ScInSiGeO$_{7}$ [C2], C2 order with 0% unlike pairs by SevenNet-l3i5 (machine-learned potential) -> energy per atom referenced to the P1 atomic arrangement 0.440 meV/atom